With PBEsol on HSE06 geometries, we obtain for Al_{Si} in 4H-carborundum (4H polytype, charge 0, spin 1/2, on the hexagonal site of Si, about C1 symmetry, nucleus: Si with 4 C at 1.85 to 1.90 Å, 1.85 Å from the atom with the most spin, mean of 2 alike) (remark: the cell is far too small for this state; sensitive to the k-mesh) an atomic spin population (Voronoi partitioning) of 0.002 electrons.
Calculations on interstitial C next to interstitial C in diamond cubic Si (space group Fd-3m) (charge -1, spin 1/2, about Cs symmetry, nucleus: Si with 2 C at 1.78 to 1.86 Å and 3 Si at 2.32 to 2.48 Å, 1.86 Å from the atom with the most spin, mean of 2 alike) with DD-PBE0 on HSE06 geometries yield an atomic spin population (Voronoi partitioning) of 0.016 electrons.
Calculations on B on Si's site next to C on Si's site in alpha-quartz SiO2 (space group P3221) (charge 0, spin 1/2, about C1 symmetry, nucleus: Si with 4 O at 1.61 to 1.62 Å, 4.08 Å from the atom with the most spin) with PBEsol on HSE06 geometries yield an atomic spin population (Voronoi partitioning) of 0.002 electrons.
With PBEsol on HSE06 geometries, we obtain for a nearest-neighbor V_{O}–F_{O} pair in monoclinic hafnium dioxide (charge -2, spin 1/2, on the O site with 4 Hf at a mean 2.20 Å and the O site with 3 Hf at a mean 2.08 Å, about C1 symmetry, nucleus: Hf with 6 O at 2.06 to 2.27 Å, 3.3 Å from the atom with the most spin) an atomic spin population (Voronoi partitioning) of 0.081 electrons.
With r2SCAN on HSE06 geometries, we obtain for C_{i} in sapphire (aluminium oxide) (charge +1, spin 1/2, about C1 symmetry, nucleus: O with 4 Al at 1.86 to 1.91 Å, 2.36 Å from the atom with the most spin) (remark: this charge is never the stable one) an atomic spin population (Voronoi partitioning) of 0.021 electrons.
Calculations on C on O's site next to a vacancy of O in HfZrO4 (space group Pc) (polar orthorhombic phase, Hf and Zr in alternate (001) planes, charge -1, spin 1/2, on the O site with 1 Hf and 2 Zr at a mean 2.11 Å and the O site with 2 Hf and 2 Zr at a mean 2.19 Å, about C1 symmetry, nucleus: C with 2 Zr at 2.08 to 2.18 Å and 2 Hf at 2.12 to 2.15 Å, part of the defect, 4.43 Å from the atom with the most spin) with r2SCAN on HSE06 geometries (remark: this charge is never the stable one) yield an atomic spin population (Voronoi partitioning) of 0.062 electrons.
Calculations on Y_{Si} in beta-trisilicon tetranitride (charge +1, spin 1, about Cs symmetry, nucleus: Si with 4 N at 1.69 to 1.78 Å, 1.78 Å from the atom with the most spin) with HSE06 yield an atomic spin population (Voronoi partitioning) of -0.003 electrons, a s-projected spin magnetization within the atom's PAW sphere of -0.004 electrons, a p-projected spin magnetization within the atom's PAW sphere of -0.010 electrons and a d-orbital spin population in the atom's PAW sphere of 0.007 electrons.
Calculations on P on Ge's site next to a vacancy of Si in zinc-blende SiGe (space group F-43m) (an ordered alloy, charge -1, spin 1, about C3v symmetry, nucleus: Si with 4 Ge at 2.40 Å, 6.17 Å from the atom with the most spin, mean of 3 alike) with DD-PBE0 on HSE06 geometries (remark: the ground state is unsure) yield an atomic spin population (Voronoi partitioning) of 0.012 electrons.